Calculated properties

Within QSGW, RbTlMg2F6 [Fm-3m] is found to have a least direct gap by QSGW of 10.43 eV.